| Crystal | Symmetry | System | Theory | Remark | Result |
|---|---|---|---|---|---|
| tetragonal Sc5MnCu4 | P4/mmm | - | HSE06 hybrid DFT | - | magnetic moment 0.32 μB/atom |
| tetragonal RhPt2Zn(100) surface | I4/mmm | 3.8 Å thick | optPBE-vdW | - | density of states within about 0.2 eV of the Fermi level 1.253 states/eV per atom; largest spin moment on one atom 0.000 μB |
| Al6PAs5 | C2 | (100) surface, 12.0 Å film | r2SCAN meta-GGA | - | surface energy 0.86 J/m2 |
| tetragonal BeAg2SnS4 | I-4 | - | r2SCAN meta-GGA | - | electron effective mass 0.21 m_e |
| trigonal SrAg6In4 | P3 | Tl atom occupying an In lattice site (TlIn) (11-fold site), 1 out of 12 | r2SCAN meta-GGA | - | lattice constant a 7.799 Å; lattice constant c 4.666 Å; mean distance from the doped site to its 11 nearest neighbours 3.153 Å; change in volume per atom 0.451 % |
| monoclinic Hg3Mg6Se4S2Te3 | Cm | - | HSE06 hybrid DFT | - | mean distance from Se to its 4 nearest neighbours 2.627 Å; mean distance from S to its 4 nearest neighbours 2.516 Å |
| tetragonal WIr8 | I4/mmm | - | HSE06 hybrid DFT | - | computed band gap 0.00 eV |
| orthorhombic Pb4SSe3 | Pmm2 | - | rVV10 | - | formation energy -0.60 eV/atom |
| monoclinic BiIn3Te6 | P2_1/m | - | v2-sregTM | doubtful: the gap is so narrow that the bands may be crossed or inverted | computed smallest direct gap 0.468 eV |
| monoclinic YCu3P2 | C2/m | - | HSE06 hybrid DFT | - | computed band gap 0.00 eV |
| Ba3CaO4 | Pm-3m | - | DFT-LDA | - | shear modulus (Hill average) 47.06 GPa; Young's modulus (Hill average) 120.4 GPa; elastic constant C11 170.8 GPa; elastic constant C12 50.79 GPa; elastic constant C44 39.98 GPa; Poisson's ratio (Hill average) 0.279 |
| Sr2TiO3F2 | P4/nmm | (100) surface, 7.5 Å film | BEEF-vdW | - | electron affinity 2.59 eV |
| cubic Cu2P(111) surface | Fm-3m | 12.5 Å thick | MACE-MPA-0 (machine-learned potential) | - | surface energy 0.58 J/m2 |
| Zr2CuAuIn2 | P-4m2 | - | r2SCAN meta-GGA | - | reflectance at 589 nm 51.10 %; refractive index at 589 nm 4.326; extinction coefficient at 589 nm 2.650; extinction coefficient at 193 nm 2.280 |
| Ga2NAs | R3m | S substituting for N, 1 in 7 | r2SCAN meta-GGA | - | lattice constant a 3.691 Å; lattice constant c 17.92 Å; mean distance from the doped site to its 4 nearest neighbours 2.527 Å; change in volume per atom 4.993 % |
| trigonal Sn12GeSiO16 | P3m1 | neutral Sn monovacancy (VSn) (site 3 of 4), supercell size: 30 atoms, reference: pure elements | DFT (PBEsol) | - | formation energy 3.47 eV |
| CuV2F12 | P-1 | sheet, 2 layers | HSE06+D3(BJ) | - | largest spin moment on one atom 0.849 μB |
| orthorhombic Ta4W3Ru | Pmmm | neutral Ta monovacancy (VTa) (next to 8 W), calculated in a cell of 32 atoms | HSEsol | - | density of states within about 0.4 eV of the Fermi level 0.498 states/eV per atom |
| SnPt2O6 | C2/m | sheet, 1 layer | HSE06+D3 | - | cleavage energy 0.38 J/m2 |
| monoclinic N2SI2 | P2_1/c | sheet, 1L | MS1 | - | electron affinity 3.76 eV |
| Gd2ZnO4 | C2/m | Ag substituting for Zn, 1 in 4 | HISS | - | computed widest gap near the Fermi level 2.611 eV; computed gap between filled and empty levels 2.371 eV; net spin moment of the cell 57 μB; largest spin moment on one atom 6.929 μB |
| NbFe4Pt5 | P4/mmm | - | MACE-MPA-0 (machine-learned potential) | - | formation energy -0.33 eV/atom |
| Pt2Se3Te | - | neutral Pt vacancy (next to 4 Se and 2 Te) in a sheet, 24-atom cell, from the pure elements | HSE06+D3(BJ) | doubtful: it includes the strain energy of another functional's geometry | formation energy 2.82 eV |
| Ca2BiF | P4/nmm | - | SevenNet-0 (machine-learned potential) | - | lowest optical phonon at the zone centre (negative if imaginary) -56.59 cm⁻¹ |